First-principles data

With HSE06 at r2SCAN's lattice, we obtain for Al on Zn's site next to N on O's site in wurtzite ZnO (P63mc) (charge 0, Cs symmetry, local vibrational mode: the 3rd highest of 9) (remark: its lab check passed, but had no case like this) a ν_harm of 653 cm^-1.